Calculated properties

According to DFT-PBE, ScAlN2 (space group P3m1) (+1.2% uniaxial strain along [11-20]) has a softest optical mode frequency at q = 0 (negative if unstable) of 204.0 cm^-1 and an average high-frequency dielectric constant of 5.889. According to PET-OMat-S (machine-learned potential), W6C5 (space group C2/m, #12) has a shear modulus (VRH average) of 173.0 GPa, a Young's modulus (Voigt–Reuss–Hill average) of 445.2 GPa, a Poisson's ratio (Hill) of 0.287, a longitudinal wave speed cL in a polycrystal of 6.036 km/s, a transverse elastic wave velocity in the polycrystal of 3.298 km/s and a ΘD (elastic) of 491.8 K. At the DFT-PBEsol level, Pb3Sn2MgS6 (space group P4mm, #99) (at 0.5 GPa) shows a mean atomic volume of 24 Å^3/atom. At the DFT-HSE06 level, ZrSnS4 (space group P-3m1, #164) shows a calculated direct gap Eg,dir of 2.368 eV.